{"compound": "aqueous cleavage of the Ge-O bond of Ge(GeH3)2(OH)-OGeH3 (a cluster model of germanium's native oxide) by acid hydrolysis with H3O⁺", "system": "microsolvated by 3 extra waters, 1 mol/L etchant, associative route", "method": "ωB97M-V/SMD//B3LYP-D4", "remark": "this method missed its lab check; the change with temperature is unreliable", "Gibbs free energy barrier at 80 °C (largest rise from the reactants or any preceding minimum) [kJ mol⁻¹]": 42.1, "log10 of the pseudo-first-order Eyring rate constant per bond in s⁻¹ at 80 °C and 1 mol/L etchant": 6.6, "Gibbs free energy barrier at 160 °C (largest rise from the reactants or any preceding minimum) [kJ mol⁻¹]": 58.3, "log10 of the pseudo-first-order Eyring rate constant per bond in s⁻¹ at 160 °C and 1 mol/L etchant": 5.9}
{"compound": "the gas-phase dissociative ionization e⁻ + Sc(NH2)(OiPr)2 → Sc(OiPr)2⁺ + NH2 + 2 e⁻", "method": "B2GP-PLYP-D3(BJ)//ωB97X-D3(BJ)", "remark": "not checked against measurements", "thermodynamic threshold (T = 0 K) [eV]": 9.75}
{"compound": "β-Si3N4(0001) at surface densities of 6.0 Cl nm⁻² and 6.0 NH nm⁻²", "system": "etch step (*N)2SiCl2 + HF(g) → (*N)SiCl2F + *NH (HF breaking the Si-N back bond; once the site has reacted with 1 HCl; the site also has a dative bond to *NH2), 1.50 nm² surface cell", "method": "r2SCAN+rVV10", "change in zero-point energy from the adsorbed reactant to the transition state [eV]": -0.07, "zero-point correction to the barrier measured from the separated reactants [eV]": 0.01}
{"compound": "quartz (SiO2)", "space_group": "P3221, #154", "system": "N atom occupying an O lattice site paired with a Zr atom occupying a Si lattice site (N_O–Zr_Si), charge +2, spin 1/2, about C1 symmetry, nucleus: N with 1 O at 1.32 Å, 1 Si at 1.79 Å and 1 Zr at 2.17 Å, part of the defect and with the most spin", "method": "r2SCAN on HSE06 geometries", "remark": "in a test radical the isotropic part was over 25% off the all-electron value", "¹⁴N isotropic hyperfine coupling constant [MHz]": 46.5, "¹⁴N anisotropic hyperfine constant b (A∥ = a + 2b) [MHz]": 32.0}
{"compound": "4H-SiC", "system": "N atom occupying a C lattice site paired with an O atom occupying a C lattice site (N_C–O_C), hk configuration on the C sublattice, M = 1 μB (q = 0) and 0 μB (q = -1), metastable geometry in the -1 charge state", "method": "HISS", "remark": "one charge is never the lowest (negative U); such values missed their lab check", "vertical excitation energy from the defect level to the CBM, initial charge state -1 [eV]": 1.16, "classical (Franck-Condon) emission energy for radiative hole capture at charge -1 [eV]": 2.52}
{"compound": "fluorinated m-HfO2(-111) slab with 18.3 F atoms per nm² of surface", "system": "surface F atom (bonded to Hf, and to Hf of the adsorbate; level with the adsorbate-free surface's top heavy atom; one of 2 alike) beside intact adsorbed HfI4, surface concentration Γ = 0.76 nm⁻²", "method": "r2SCAN ΔSCF on r2SCAN+rVV10 geometries", "remark": "its lab check passed, but had no case like this; the surface is metastable, as it has a lower form; at best metastable, as a reacted form is lower; a bond of the surface opens", "F 1s binding energy (referenced to the vacuum level of the adsorbate-free surface, calibrated to one measured line) [eV]": 692.07}
{"compound": "α-Al2O3", "system": "C atom occupying an O lattice site paired with a Ga atom occupying an Al lattice site (C_O–Ga_Al), charge state +2", "method": "DFT-r2SCAN", "Bader effective charge of an individual O atom at a distance of 4.4 Å from the defect center [e]": -1.68, "Bader effective charge of an individual O atom at a distance of 4.7 Å from the defect center [e]": -1.68}
{"compound": "gaseous Ir(Me-amd)", "system": "name: (N,N'-dimethylacetamidinato)iridium", "method": "binary-encounter-Bethe (BEB) theory on G0W0 levels//ωB97X-D3(BJ)", "remark": "not checked against measurements", "total electron impact ionisation cross-section at 8 eV [Å²]": 1.62, "total electron impact ionisation cross-section at 10 eV [Å²]": 3.78, "total electron impact ionisation cross-section at 12 eV [Å²]": 5.78, "total electron impact ionisation cross-section at 15 eV [Å²]": 8.88, "total electron impact ionisation cross-section at 20 eV [Å²]": 14.3, "total electron impact ionisation cross-section at 30 eV [Å²]": 21.3}
{"compound": "hydrolytic Si–O bond scission by water alone in aqueous SiF3-OTi(OH)3 (a molecular model of titanium silicate)", "system": "+3 explicit H2O, pure H2O, associative", "method": "LC-ωPBE-D3(BJ)/SMD//B3LYP-D4", "remark": "this method missed its lab check; the change with temperature is unreliable; the vibrations don't confirm a saddle; the metal has fewer neighbors than in many solids, so may react far more easily than its film; the metal may hold too few waters; forms with a further bridge, which can be much lower, were left out", "log10 k (Eyring, per bond, k in s⁻¹, 80 °C, pure water)": 4.3, "log10 k (Eyring, per bond, k in s⁻¹, 160 °C, pure water)": 4.2}
{"compound": "InAl7N8", "space_group": "Cm, #8", "system": "Pb atom occupying an Al lattice site (Pb_Al), atomically ordered alloy, substitution at the 2a Wyckoff site, 4 neighbouring N atoms, average site–N distance 1.91 Å", "method": "DFT-HSE06", "remark": "a charge may not be stable; this method missed its lab check on levels", "E_ZPL (hole capture, initial charge 0) [eV]": 3.02, "reorganization energy for hole capture by the q = 0 defect [eV]": 0.78, "⟨ħω⟩ (h⁺ capture, initial q = 0) [meV]": 72, "Huang–Rhys factor (lower bound) for hole capture in the 0 charge state": 10.8, "classical energy barrier for hole capture by multiphonon emission at charge 0 [eV]": 1.61, "PL peak position for radiative hole capture by the 0 charge state [eV]": 2.24}
{"compound": "Ti at the coincidence interface of W(001) with TiN(001)", "system": "most stable site, one solute atom per 0.80 nm², matched at 8:9 surface cells, rotated by 45°, TiN strained by -0.2% and -0.2%", "method": "DFT-r2SCAN", "remark": "an idealized interface, with no sites tried inside the TiN", "nearest N neighbour distance from the Ti solute [angstrom]": 2.39, "closest Ti-Ti separation at the solute atom [angstrom]": 2.57, "nearest W neighbour distance from the Ti solute [angstrom]": 2.75, "Bader charge of the Ti solute [e]": 1.15, "Hirshfeld magnetic moment of the Ti solute [μ_B]": 0.00, "Voronoi volume VV of solute Ti [Å3]": 15.7}
{"compound": "a free-standing (0001) film of 7 cation layers cut from wurtzite (P63mc) ZnO", "system": "2×2 cell, with 2 × (OH⁻ added on the positive face and H⁺ added on the negative face), doped with 1 In for Zn and 1 N for O per 36 Å² cell, dopants in the outermost cation layer at the polarization's positive face", "method": "r2SCAN on r2SCAN+rVV10 geometries", "remark": "not checked against measurements; sensitive to the arrangement of H", "vacuum-level step change ΔΔE_vac (doped minus undoped, positive minus negative side of the polarisation) [eV]": 1.37}
{"compound": "pristine W(110)", "system": "C atom (bonded to 3 C, and to W of the surface) of intact adsorbed benzaldehyde, surface concentration Γ = 0.88 nm⁻²", "method": "PBEsol ΔSCF on r2SCAN+rVV10 geometries", "remark": "its lab check passed, but had no case like this", "C 1s core-level binding energy (CLBE, Fermi-level reference, aligned to one measured peak) [eV]": 284.68}
{"compound": "amorphous oxide with a metal composition of In:Ga:Zn = 3:2:1", "system": "In atom (bonded to 5 O; 3.07 Å from the defect) at interstitial H (charge -1; as a hydroxyl; nearest metals In at 2.4 Å, Zn at 2.4 Å, In at 2.5 Å, Ga at 2.6 Å and In at 3.1 Å)", "method": "LAK on r2SCAN geometries", "remark": "such values missed their lab check, which had only other elements; a learned potential made the glass; metals trap two of the electrons, and in HSE06 such forms are almost never as stable as charge +1", "C_Q(¹¹⁵In) [MHz]": -115}
{"compound": "the reaction Mo(CH2CHCH2)Cp(CO)2* → Mo(cyclo[CCHCHCHCH])(CH2CHCH2)(CO)2* + H* on Mo(110) precovered with 4.6 NH per nm²", "system": "1.75 nm² cell", "method": "harmonic transition-state theory on RPBE//rev-vdW-DF2", "remark": "the barrier may be too high, as the path starts above the reactants' lowest state; may be too fast, as any rise to the separated fragments isn't counted", "log10(kf/s⁻¹) at 200 °C": -5.2, "log10(kf/s⁻¹) at 300 °C": -2.0, "log10(kf/s⁻¹) at 400 °C": 0.2, "log₁₀ of the reaction probability per gas-surface collision at 300 °C, without blocking by the layer": -6.3}
{"compound": "gaseous ScCp2", "system": "name: bis(cyclopentadienyl)scandium", "method": "G0W0@ωB97X-D3(BJ)//ωB97X-D3(BJ)", "remark": "not checked against measurements", "binding energy of occupied level 1, counted from the highest, with levels of like energy grouped [eV]": 4.8, "binding energy of occupied level 2, counted from the highest, with levels of like energy grouped [eV]": 8.5, "binding energy of occupied level 3, counted from the highest, with levels of like energy grouped [eV]": 8.8, "binding energy of occupied level 4, counted from the highest, with levels of like energy grouped [eV]": 12.4, "binding energy of occupied level 5, counted from the highest, with levels of like energy grouped [eV]": 12.9, "binding energy of occupied level 6, counted from the highest, with levels of like energy grouped [eV]": 13.2}
{"compound": "an O vacancy with added H and OH near the interface of HfO2/SiO2 on Si(001)", "system": "0.1 Å into the amorphous SiO2 from interface 1, the upper (001) face of Si against SiO2", "method": "DFT-HSE06", "remark": "one site in one model; this method missed its lab check", "29Si isotropic hyperfine interaction at the main spin-bearing atom, charge state +1 [MHz]": -184.1}
{"compound": "SiO2/Si0.75Ge0.25(110) interface with the Si0.75Ge0.25 strained to Si", "system": "Si dangling bond (backed by three Si, a centre of the Pb family) with N in place of the Si near the interface, 1.0 angstroms inside the Si0.75Ge0.25 from interface 1", "method": "DFT-HSE06", "remark": "one site in one model; shallow levels aren't counted", "stable charge state for EF from EV to EC in Si0.75Ge0.25 [e]": 0.00}
{"compound": "excess Ge atom in a SiC:H dielectric with 42% H", "system": "0 charge state, average over supercells", "method": "HSE06 on r2SCAN geometries", "remark": "not checked against measurements; the glass is a bond-switching model; an electronic state is unsure", "ΔE‡ for 10 Å migration from the lowest-energy site [eV]": 3.44}
{"compound": "HfZrO4", "space_group": "Pc, #7", "system": "Sc atom occupying a Hf lattice site paired with a Ti atom occupying a Hf lattice site (Sc_Hf–Ti_Hf), polar orthorhombic phase, Hf and Zr in alternate (001) planes, charge 0, spin 1/2, about C1 symmetry, nucleus: Zr with 7 O at 2.03 to 2.26 Å, 3.16 Å from the atom with the most spin", "method": "PBEsol on HSE06 geometries", "remark": "hardly checked against measurements for such a metal; a lower, rearranged state exists; the isotropic part is numerically unsure by about 3 MHz; the isotropic part lacks core polarization", "⁹¹Zr isotropic hyperfine coupling constant [MHz]": 1.39}
{"compound": "the transition state of the gas-phase protolysis SiBr4 + CH3SH → SiBr3SCH3 + HBr", "system": "singlet path", "method": "ωB97X-D3(BJ)", "Si···Br separation in the bond undergoing cleavage [angstrom]": 2.85, "Mayer bond order for the Si-Br bond being cleaved": 0.47, "H···S separation in the bond undergoing cleavage [angstrom]": 1.46, "Mayer bond order for the H-S bond being cleaved": 0.67, "Si-S distance (forming bond) [angstrom]": 2.22, "BO_Mayer(Si–S) of the forming bond": 0.90}
{"compound": "WBr5/CH3-covered tetragonal WSi2(112) (Si-terminated, 4.8 CH3/nm²)", "system": "surface cell area 1.24 nm²", "method": "RPBE//rev-vdW-DF2", "remark": "the same calculation in rev-vdW-DF2 missed its lab check on clean surfaces; the surface itself rearranges; the layer rearranges into a higher form than its reference, and a lower one may exist", "energy of adsorption (negative = exothermic) [eV]": 2.50, "E_ads − E_ads(clean surface), positive if weaker [eV]": 4.25}
{"compound": "reaction Ru(CH2CHCHCH2)(PhEt)* → Ru(cyclo[C(CHCH3)CHCHCHCHCH])(CH2CHCHCH2)* + H* on Ru(0001) precovered with 7.5 O per nm²", "system": "1.59 nm² cell, PhEt: ethylbenzene", "method": "harmonic transition-state theory on r2SCAN+rVV10//rev-vdW-DF2", "remark": "the same calculation in rev-vdW-DF2 missed its lab check on clean surfaces' barriers; an adsorbate's ring lies on the surface, and has nearly left its metal; an adsorbed state may be short-lived; may be too fast, as any rise to the separated fragments isn't counted", "log10(kf/s⁻¹) at 200 °C": 10.1, "log10(kf/s⁻¹) at 300 °C": 10.6, "log10(kf/s⁻¹) at 400 °C": 10.9}
{"compound": "substitutionally V-doped HfS2 (P-3m1, 11.1% of Hf sites, 1.7×10²¹ cm⁻³)", "system": "bulk layered compound, periodic impurities in the neutral charge state, lattice vectors from r2SCAN+rVV10 before doping, SOC off", "method": "HSE06 on r2SCAN+rVV10 geometries", "remark": "not checked against measurements", "magnetic moment per impurity atom [μ_B]": 1, "spin magnetic moment at the V site [μ_B]": 1.14, "mag. moment on the atoms bonded to V [μ_B]": -0.14}
{"compound": "Si(100)-(2×1), with one I on each dimer atom", "system": "etch step (*Si)2(*SiI)SiI + H2O(g) → (*Si)2SiI(OH) + *SiHI (H2O breaking the Si-Si dimer bond), 1.18 nm² cell", "method": "r2SCAN+rVV10", "remark": "includes the strain of a crowded layer", "change in outward dipole moment per cell from the initial surface to the transition state [e Å]": 0.07, "charge q on the reacting O at the TS geometry by Hirshfeld partitioning [e]": -0.18, "charge q on the reacting H at the TS geometry by Hirshfeld partitioning [e]": 0.02, "change in outward dipole moment per cell from the initial surface to the adsorbed products [e Å]": 0.08}
{"compound": "BN", "space_group": "F-43m", "system": "Pt on B's site, in the growth that favours it most, with chemical potentials relative to the elements of 0 eV for Pt and -1.6 eV for B", "method": "r2SCAN with HSE06 band edges", "remark": "not converged with the cell's size; an unsure finite-size correction; not checked against measurements", "energy of formation for net charge +3 with the electron chemical potential at the VBM [eV]": 8.70, "energy of formation for net charge +2 with the electron chemical potential at the VBM [eV]": 8.74, "energy of formation for net charge -3 with the electron chemical potential at the VBM [eV]": 26.14}
{"compound": "a shorted capacitor of wurtzite Al0.86B0.14N (0001) between Pt(111) electrodes", "system": "8 cation planes thick, ordered alloy with zigzag chains of the rarer cation, fcc Pt strained to fit the film, abrupt single-domain model", "method": "r2SCAN+rVV10", "remark": "the same calculation in HSE06 missed its lab check; an electrode reconstructed", "n-type Schottky barrier with polarisation pointing away from the interface [eV]": 3.84, "electron Schottky barrier height with polarization pointing toward the interface [eV]": 3.79, "hole injection barrier at the electrode from which the polarization points away [eV]": 1.30, "Φp (P pointing toward the interface) [eV]": 1.35}
{"compound": "the reaction Si2H6* → 2 SiH3* on Ir(111) precovered with 3.1 acac per nm²", "system": "1.61 nm² cell, acac: acetylacetonate", "method": "RPBE//rev-vdW-DF2", "remark": "a bond is so stretched that an adsorbate may be little more than its pieces; the layer rearranges into a higher form than its reference, and a lower one may exist; the layer has a lower arrangement that the search missed; the search may have missed a lower arrangement of the layer; the path may rise further; only an estimate, as no saddle converged", "reverse Ea relative to isolated adsorbed products [eV]": 2.80}
{"compound": "bare Rh(111) surface", "system": "band of the bend of CH bonded to two C and Ru (the 6th highest in wavenumber of 6 such; 3 modes per cell) at the reacting site after the step RuCp2 → Ru(C5H5)* + C5H5*, cell area 1.0 nm²", "method": "DFT-PBEsol", "remark": "not checked against measurements; the product may have lower forms", "out-of-plane IR intensity per cell [km/mol]": 0.1}
{"compound": "splitting of Al(CH3)3* into Al(CH3)2* and CH3* on the aluminum-terminated (110) face of Al3Ta already carrying 7.2 adsorbed bromine atoms per square nanometer", "system": "surface cell area 1.4 nm²", "method": "harmonic transition-state theory on optB88-vdW//rev-vdW-DF2", "remark": "the same calculation in rev-vdW-DF2 missed its lab check on clean surfaces' barriers; the layer has a lower arrangement that the search missed; the surface itself rearranges; counts from the reactant's rearranged layer; may include a further rebuilding of the surface; any barrier to entering the layer is left out", "log₁₀ of the reaction probability per gas-surface collision at 300 °C, without blocking by the layer": -5.2}
{"compound": "Ga- and V-codoped o-ZrO2 (Pca2₁), Ga at 3.12% and V at 3.12% of the cation sublattice", "system": "zero external stress, single Zr30GaVO64 SQS cell, lowest-lying free (unconstrained) switching path found, 32-f.u. cell", "method": "DFT-PBEsol", "remark": "not checked against measurements", "activation barrier for ferroelectric switching [meV per formula unit]": 11.1}
{"compound": "SiCl2N(CH3)2* → N(CH3)2* + SiCl2* on the Sc/Si-terminated ScSi(010) surface (lattice parameters c < a < b)", "method": "r2SCAN+rVV10//rev-vdW-DF2", "remark": "not checked against measurements", "ΔEr (each adsorbed species calculated separately) [eV]": -0.09}